Simulation summary

| Crystal | Symmetry | Case | Theory | Remark | Surface energy [J/m²] |
|---|---|---|---|---|---|
| InCuNi(11-20) | P3m1, #156 | 6.5 Å thin film | LDA | doubtful: it includes the strain energy of another functional's geometry | 1.44 |
| HgMgSeTe(11-20) | R3m, #160 | 8.9 Å thin film | SevenNet-l3i5 (machine-learned potential) | - | 0.19 |
| matlockite-type BaFCl(100) | P4/nmm, #129 | 8.7 Å thin film | PBE | doubtful: it includes the strain energy of another functional's geometry | 0.42 |
| ordered PbTe0.5S0.5(110) | P4/mmm, #123 | 12.6 Å thin film | rev-vdW-DF2 | doubtful: it includes the strain energy of another functional's geometry | 0.23 |
| BNbO4(110) | I4_1/amd, #141 | 6.6 Å thin film | PBEsol | - | 1.48 |
| AlGaNiRu(110) | P4mm, #99 | 8.4 Å thin film | PET-OMat-S (machine-learned potential) | - | 1.60 |
| MoGeSi(100) | I4mm, #107 | 8.2 Å thin film | PET-OMat-S (machine-learned potential) | - | 2.09 |
| thortveitite (scandium disilicate) | C2/m, #12 | (110) surface plane, 10.1 Å thin film | PBEsol | - | 0.95 |
| In3PAs2(100) | C2, #5 | 18.9 Å thin film | PBEsol | doubtful: it includes the strain energy of another functional's geometry | 0.60 |
| hexagonal indium nitride(11-20) | - | 10.6 Å thin film | PBEsol | - | 1.45 |
| thorium germanate (ThGeO4) | I4_1/amd, #141 | (110) surface plane, 12.8 Å thin film | r2SCAN | - | 1.19 |
| tetragonal perovskite strontium hafnate(100) | - | 8.6 Å thin film | PBEsol | - | 1.34 |
| VScSi2(010) | Pmc2_1, #26 | 10.1 Å thin film | PBEsol | - | 1.99 |
| α-WB | I41/amd | (110) surface, 6.6 Å film | SevenNet-0 (machine-learned potential) | - | 2.22 |
| CoPdO2 delafossite(11-20) | - | 8.6 Å thin film | PET-MAD-S 1.6 (machine-learned potential) | - | 1.96 |
| fluorite-type In2Au(111) | - | 15.1 Å thin film | PET-OMat-S (machine-learned potential) | - | 0.45 |